Calculated properties

## La5YO9 (space group Cm)
PBEsol0 results
calculated lowest direct bandgap: 6.099 eV

## Sn₃S₂Se₄ (space group P3m1)
r2SCAN+D3(BJ) results
CBM effective mass: 0.37 mₑ